Within GFN1-xTB (tight binding), the tin silicide SnSi$_{11}$ [Cm] (ε = -2.25% along [001], all other strain components zero) is found to have a direction-averaged hole mass m$_h$ (harmonic mean) of 0.267 m₀, a strain energy of 5.577 meV atom⁻¹ and a σ (uniaxial, tension positive) of -3.571 GPa.
the strontium titanium tin oxide Sr$_2$TiSnO$_6$ [I4/m] (6 GPa) was studied in PBE (remark: doubtful), where its direction-averaged hole mass m$_h$ (harmonic mean) equals 1.763 m₀.